Calculated properties

DFT (PBEsol) gives the (100) surface of MgAg2GeS4 [I-4] (14.1 Å film) a γ_surf of 0.61 J/m².

DFT (PBEsol) predicts that a (100)-oriented La6AgGa surface [I4/mmm] (5.3 Å film) has a γ_surf of 0.81 J/m².

BLYP gives the (100) surface of ZrVSb [I4/mmm] (8.0 Å film) (remark: doubtful: it includes the strain energy of another functional's geometry) a γ_surf of 1.07 J/m².

DFT (PBEsol) gives the (10-10) surface of ScOsGe [P-62m] (6.0 Å film) a γ_surf of 2.36 J/m².